Calculated properties

YCo3Sn2 (P6/mmm, no. 191) by r2SCAN => enthalpy of formation -0.04 eV/atom
LiSrP (P63/mmc, no. 194) by r2SCAN => E(VB) − E(VB−1) 0.00 eV
TlAgThSe3 (Cmcm, no. 63) by r2SCAN+rVV10 => enthalpy of formation -1.20 eV/atom
MgPt6Ga8 (R-3, no. 148) by r2SCAN => C_abs/V of a small sphere in water (400–700 nm) 14 μm²/μm³, C_abs/V of a small sphere in water (700–1350 nm) 8.2 μm²/μm³